First-principles data

[DFT-PBEsol] TmTl3 [Pm-3m]: rise of pressure for each kelvin at fixed volume and 300 K by PBEsol = 3.65 MPa/K, adiabatic warming under pressure at 300 K by PBEsol = 11.5 K/GPa
[DFT-PBEsol] MoAsP [Cmc21]: rise of pressure for each kelvin at fixed volume and 300 K by PBEsol = 3.25 MPa/K
[DFT-PBEsol] NaZnBi [P4/nmm]: rise of pressure for each kelvin at fixed volume and 300 K by PBEsol = 2.36 MPa/K, adiabatic warming under pressure at 300 K by PBEsol = 16.2 K/GPa
[DFT-PBEsol] LiPrHoAl [F-43m]: rise of pressure for each kelvin at fixed volume and 300 K by PBEsol = 1.60 MPa/K, absolute value of the change of pressure for each kelvin at fixed volume and 300 K by PBEsol = 1.60 MPa/K